At the DFT (r2SCAN) level, polar orthorhombic (Pca21) ZrO2 with Sn on 3.12% of the cation sites (stress-free, one quasi-random Zr31SnO64 cell, single domain, axis 1 the long one and 3 along the polarization as counted from fluorite) (remark: not checked against measurements) shows a d33 of -2.4 pm/V, a d31 of -5.7 pm/V, a d32 of -2.9 pm/V, a d15 of -4.9 pm/V, a d24 of 7.8 pm/V and a substrate-clamped piezoelectric response d33,f along c of -4.65 pm/V.